First-principles data

lutetium oxyselenide [P6_3/mmc] by vdW-DF-cx → directionally averaged hole effective mass (harmonic mean) 0.672 m₀